We ran r2SCAN+rVV10 on antipolar orthorhombic (Pbca) HfO2 with Al on 12.5% of the cation sites and compensating vacancies on 3.12% of the O sites, with the dopants filling adjacent cation planes in turn, normal to the polar phase's a axis (stress-free, Hf28Al4O62 cell) and found that its effective coordination number of Al is 5.0, its mean bond length of Al is 1.898 Å, its effective coordination number of Hf is 6.6, its mean bond length of Hf is 2.124 Å, its effective coordination number of O is 3.3 and its mean bond length of O is 2.090 Å.
When As-site-doped GaAs (F-43m) with 6.9×10²⁰ N atoms per cm³ (3.12% of that sublattice) (periodic array of neutral dopants, at the undoped r2SCAN lattice, no spin-orbit coupling) is calculated with LAK on r2SCAN geometries (remark: not checked against measurements), the shift of the valence band edge on doping (aligned at the host's cores) is -0.032 eV, the spectral weight kept by the valence band edge is 95 % and the share of the valence band edge on N is 1.3 %.
When the electron-attachment-induced cleavage of vapor-phase TiCl₂Br into neutral TiCl₂ and the atomic bromine anion is calculated with PBE0-D3(BJ)//ωB97X-D3(BJ) (remark: not checked against measurements), the thermochemical threshold energy at 0 K is 0.55 eV.
We ran r2SCAN+rVV10 on adsorbed NO on clean InP(110) (coverage 0.68 per nm², intact) (remark: a bond of the surface opens) and found that its net Bader charge on the adsorbate is -1.74 e, its vacuum level shift on adsorption is 0.09 eV and its magnitude of the adsorbate's Hirshfeld spin moment is 0.45 μB.
When the reaction Mo(NtBu)2(NMe2)2 → C12H29MoN4* + H* (by C-H scission; Mo(NtBu)2(NMe2)2 = bis(tert-butylimido)bis(dimethylamido)molybdenum) on clean molybdenum (110) surface (1.54 nm² cell, gas at 10 Pa) is calculated with transition-state theory on rev-vdW-DF2//r2SCAN+rVV10 (remark: this method missed its lab check on sticking probabilities; a lower path may exist; with estimated vibrations), the log10 of the net rate per site in s⁻¹, ignoring competing reactions (150 °C) is 4.1, the log10 of the net rate per site in s⁻¹, ignoring competing reactions (250 °C) is 4.1, the log10 of the net rate per site in s⁻¹, ignoring competing reactions (350 °C) is 4.1 and the log10 of the net rate per site in s⁻¹, ignoring competing reactions (450 °C) is 4.0.
When SiI₂ adsorbed on Si-terminated IrSi(011) (axes b < a < c) is calculated with rev-vdW-DF2 (remark: this method missed its lab check on binding energies), the harmonic free energy of adsorption at 10 Pa (200 °C) is -1.94 eV, the harmonic free energy of adsorption at 10 Pa (300 °C) is -1.67 eV and the harmonic free energy of adsorption at 10 Pa (400 °C) is -1.40 eV.
When BI3 adsorbed on hydroxylated α-Al2O3(0001), with 15.3 bridging OH per nm² (coverage 0.73 per nm², intact) is calculated with HSE06-D3//r2SCAN+rVV10 (remark: not checked against measurements; a bond of the surface opens), the adsorption energy (negative if bound) is -2.05 eV.
We ran transition-state theory on rev-vdW-DF2//r2SCAN+rVV10 on the reaction SiH4(g) → SiH3* + H* (dissociative adsorption) at the two atoms of one dimer (bare Ge and bare Ge) on biaxially strained (−3.0%) clean Ge(001)-(2×1) (2.41 nm² cell) (remark: r2SCAN+rVV10 missed its lab check on barriers) and found that its log10 of the rate of crossing the barrier in s⁻¹ (from the gas at 1 Torr, per free site, 300 °C) is -1.3, its log10 of the rate of crossing the barrier in s⁻¹ (from the gas at 1 Torr, per free site, 400 °C) is -0.6, its log10 of the rate of crossing the barrier in s⁻¹ (from the gas at 1 Torr, per free site, 500 °C) is -0.1, its log10 of the rate constant of crossing the barrier in s⁻¹ (from the adsorbed state, 300 °C) is 5.8, its log10 of the rate constant of crossing the barrier in s⁻¹ (from the adsorbed state, 400 °C) is 6.7 and its log10 of the rate constant of crossing the barrier in s⁻¹ (from the adsorbed state, 500 °C) is 7.4.
When Gd-doped polar orthorhombic Hf₀.₅Zr₀.₅O₂ (Pca2₁) with Gd on 12.5% of cation sites and charge-compensating vacancies on 3.12% of O sites (stress-free, one quasi-random Hf14Zr14Gd4O62 cell) is calculated with DFT (LDA) (remark: not checked against measurements), the Hill bulk modulus is 221 GPa and the Hill shear modulus is 90 GPa.
We ran transition-state theory on rev-vdW-DF2//r2SCAN+rVV10 on the reaction CoCp2 → C10H9Co* + H* (by C-H scission; CoCp2 = bis(cyclopentadienyl)cobalt) at a full inhibitor layer of acetylacetone (enol) (bound by Hacac → C5H7O2* + ½ H2; 2.7 per nm²), less one molecule per cell, on clean copper (111) surface (1.48 nm² cell, gas at 10 Pa) (remark: not checked against measurements; assumes that the H is carried off; the inhibitors move aside, over an unknown barrier; with estimated vibrations) and found that its log10 of the net rate per site in s⁻¹, ignoring competing reactions (150 °C) is -3.2, its log10 of the net rate per site in s⁻¹, ignoring competing reactions (250 °C) is -2.8 and its log10 of the net rate per site in s⁻¹, ignoring competing reactions (350 °C) is -2.5.
When CH₂CC* → CH₂* + C2* on TiSi₂(021) (C49, Si-term., a < c < b) is calculated with optB88-vdW//rev-vdW-DF2 (remark: not checked against measurements), the reaction energy (each species adsorbed separately) is 0.32 eV.
When an O atom (bonded to 2 In, 1 Ga and 1 Zn; 3.30 Å from the defect) at interstitial H (charge +1; as a hydroxyl; nearest metals Ga at 2.4 Å, In at 2.6 Å, In at 2.6 Å, In at 2.9 Å and Ga at 3.2 Å) in amorphous In-Ga-Zn-O (In:Ga:Zn = 4:1:1) is calculated with DFT-r2SCAN (remark: not checked against measurements; a learned potential made the glass; without the cell's charged background, about 0.2 eV higher per unit of positive charge; with the core hole its sign may differ), the initial-state O 1s binding-energy shift (relative to its element's mean in the defect-free film) is 0.20 eV and the initial-state O 1s binding-energy shift (relative to the same atom without the defect) is -0.01 eV.
We ran DFT-HSE06 on titanium at an interstitial site (Tiᵢ) in zircon-type hafnium silicate (in the lowest form on its migration path) (remark: not checked against measurements) and found that its relaxation volume (charge +2, Fermi level at the valence band top) is 11.6 Å³ and its relaxation volume (charge +2, Fermi level at the conduction band bottom) is 19.5 Å³.
We ran DD-PBE0 on HSE06 geometries on nitrogen substituting for oxygen (N_O) in rutile tin dioxide [P4₂/mnm, #136] (charge +1, spin 1, about Cs symmetry, nucleus: Sn with 5 O at 1.99 to 2.06 Å and 1 N at 2.43 Å, 2.43 Å from the atom with the most spin) (remark: this charge is never the stable one) and found that its net spin on the atom (in its Voronoi cell) is 0.007 electrons.
We ran harmonic transition-state theory on optB88-vdW//rev-vdW-DF2 on surface decomposition of Ti(CH₃)* to Ti(CH₂)* + H* on the Al termination of Al₃Ti(110) (remark: the same calculation in rev-vdW-DF2 missed its lab check on barriers; the barrier may be too low, as DFT didn't follow the whole path) and found that its log10 of the forward rate constant in s⁻¹ (200 °C) is 5.4, its log10 of the forward rate constant in s⁻¹ (300 °C) is 6.7 and its log10 of the forward rate constant in s⁻¹ (400 °C) is 7.6.
We ran RPBE on rescaled rev-vdW-DF2 geometries on Al in place of one Rh atom in the top plane of the Rh(111) surface (remark: the same calculation in rev-vdW-DF2 missed its lab check on pure metals) and found that its substitution energy (Al taken from solid Al, Rh returned to solid Rh) is -1.95 eV and its segregation energy (from the like site 4.3 Å deep, negative if this site is favored) is -0.26 eV.